Within rev-vdW-DF2, the reaction Ru(chd)(CO)3* → Ru(CO)3* + chd* on Al/Ru-terminated RuAl(110) (chd: 1,3-cyclohexadiene) (remark: a lower path, on which other bonds change too, may exist; the barrier may be far too high, as the path may not begin at the reactant's lowest pose; DFT didn't follow the whole path) is found to have a TS Ru···C distance (bond cleavage) of 2.16 angstrom, a ν_imag of the transition state (magnitude, slab frozen) of 141 1/cm, a net atomic Bader charges summed over the adsorbate in the transition state of -1.89 e and a ZPE difference between transition state and initial state of -0.11 eV. Within rev-vdW-DF2, the reaction Ru(CH2CHCHCH2)(PhEt)* + O* → Ru(CH2CHCHCH2)* + cyclo[C(CH2CH3)(O)CHCHCHCHCH]* on Ru(0001) (PhEt: ethylbenzene) (remark: the saddle is only one stage's, and another may be higher; a lower path, on which other bonds change too, may exist; the barrier may be far too high, as the path may not begin at the reactant's lowest pose; the path may not begin at the reactant's pose; DFT didn't follow the whole path) is found to have a TS Ru···C distance (bond cleavage) of 2.16 angstrom, a C–O distance in the transition state, forming bond of 1.86 angstrom, a ν_imag of the transition state (magnitude, slab frozen) of 420 1/cm, a net atomic Bader charges summed over the adsorbate in the transition state of -0.80 e and a ZPE difference between transition state and initial state of 0.04 eV.